Simulation summary

## AuBiCaSr [F$\bar{4}$3m, #216]
DFT-PBEsol results
shear modulus (Hill average): 21.79 GPa
Young's modulus (Hill average): 56.13 GPa
elastic constant C11: 87.44 GPa
elastic constant C12: 22.45 GPa
elastic constant C44: 16.59 GPa

## PdAu2Zn2 [R-3m], at 3 GPa
DFT-HSE06 results
lowest optical phonon at the zone centre (negative if imaginary): 99.01 cm⁻¹

## Ba$_2$SSe [R$\bar{3}$m, #166], uniaxial strain ε = -2.4% along [0001]
PET-OMAD-S+D3(BJ) (machine-learned potential) results
volume: 32.1 Å³/atom

## ZrV2B2 [I4/mmm]
LDA+SOC results
remark: doubtful: it includes the strain energy of another functional's geometry
formation energy: -0.66 eV/atom

## Al$_3$NbPd$_2$ [P4/mmm, #123]
r2SCAN+SOC results
volume: 15.0 Å³/atom

## IrN2 [P21/c], +1.2% uniaxial strain along [010]
DFT-r2SCAN results
lowest optical phonon at the zone centre (negative if imaginary): 174.5 cm⁻¹

## Li$_3$PSe$_4$ [I$\bar{4}$2m, #121]
LDA+U results
elastic Debye temperature: 192.8 K

## Hf2CrMn3 [R-3m], +1.5% uniaxial strain along [1-100]
DFT-r2SCAN results
remark: doubtful
density of states within about 0.2 eV of the Fermi level: 0.642 states/eV per atom
spin polarisation near the Fermi level: 1.06 %
largest spin moment on one atom: 2.828 μB
energy relative to the unstrained cell: 2.460 meV/atom
uniaxial stress, positive in tension: 3.155 GPa

## N$_4$ScZr$_3$ [Pm$\bar{3}$m, #221]
OFR2 results
computed band gap: 0.00 eV

## As$_4$GaIn$_4$P [Imm2, #44], uniaxial strain ε = -2.4% along [010]
DFT-r2SCAN results
energy relative to the unstrained cell: 4.377 meV/atom
uniaxial stress, positive in tension: -2.209 GPa

## In4AlP4Sb [Imm2]
PET-OMAD-S (machine-learned potential) results
remark: without LO-TO splitting
highest zone-center phonon frequency: 389 cm-1

## Al$_2$C$_2$Ta$_3$Zr [P3m1, #156]
PET-OMAD-S (machine-learned potential) results
volume: 14.7 Å³/atom

## CaRaSe$_2$ [R$\bar{3}$m, #166]
SOGGA results
hole mass (harmonic mean over directions): 0.386 m_e
shear modulus (Hill average): 24.62 GPa
Young's modulus (Hill average): 62.18 GPa
elastic constant C11: 70.88 GPa
elastic constant C12: 24.74 GPa

## AgBiI$_6$In$_2$ [R3, #146]
DFT-r2SCAN results
remark: without LO-TO splitting
highest zone-center phonon frequency: 120 cm-1

## monoclinic BaBiO$_3$ [C2/m, #12], (001) plane strained biaxially by -1%
DFT-r2SCAN results
lowest optical phonon at the zone centre (negative if imaginary): 61.91 cm⁻¹

## Au$_2$BaMgZn$_2$ [P$\bar{3}$m1, #164], in the BaMgAu$_2$Al$_2$ lattice
DFT-r2SCAN results
phonon-limited resistivity at 300 K: 22.8 μΩ cm

## AgAl$_5$Y$_3$ [P$\bar{6}$2m, #189]
DFT-r2SCAN results
resistivity from phonons at 300 K (in the basal plane): 35.76 μΩ cm
resistivity from phonons at 300 K (along c): 38.90 μΩ cm
electron-phonon coupling constant λ: 0.314
electrons' mean free path at 300 K: 7.369 nm

## Au$_4$PdSn [C2/m, #12], (010) plane strained biaxially by +0.75%
DFT-PBEsol results
volume: 17.4 Å³/atom

## CoSiTa$_4$ [I422, #97]
DFT-PBEsol results
bulk modulus: 233 GPa

## F$_6$Li$_2$Sn [P$\bar{3}$1m, #162]
r2SCAN+rVV10 results
formation energy: -3.03 eV/atom

## Cu2CdHfSe2Te2 [Fmm2], +0.5% biaxial strain in the (001) plane
HISS results
computed smallest direct gap: 2.057 eV

## WC-type HfS [P-6m2], -1.2% biaxial strain in the (11-20) plane
LDA (VWN) results
computed band gap: 0.00 eV

## PtTe$_5$ [Cmmm, #65]
optB88-vdW results
lowest optical phonon at the zone centre (negative if imaginary): 35.90 cm⁻¹

## H$_4$K$_4$S$_3$Te [P1, #1]
DFT-HSE06 results
volume: 24.0 Å³/atom